Computed values

r²SCAN+rVV10 gives a (001) slab of Ruddlesden–Popper potassium tetrafluoronickelate (thickness t = 19.4 Å) (remark: not the ground state) a computed energy band gap of 2.49 eV.
GGA-PBEsol predicts that Cs2K2Mg4SbAs3 in I4mm has a harmonic average of the effective mass of holes over crystal directions of 0.559 m₀, a polycrystalline shear modulus in the Voigt-Reuss-Hill approximation of 13.90 GPa, a Hill-averaged Young's modulus of 34.33 GPa, a highest Γ-point phonon frequency of the simulation cell of 305.2 1/cm, a mixing enthalpy with respect to P4mm CsKMg2Sb2 and P4mm CsKMg2As2 of 11.60 meV/atom and a Poisson's ratio from the Hill-averaged bulk and shear moduli of 0.235.